Simulation summary

tetragonal (P42/nmc) ZrO2 with V on 3.12% of the cation sites and N on 1.56% of the anion sites, stress-free, one quasi-random Zr31VO63N cell / r2SCAN+rVV10 / average Born effective charge of V 4.75 e / average Born effective charge of Zr 5.48 e / average Born effective charge of O -2.73 e / average Born effective charge of N -2.72 e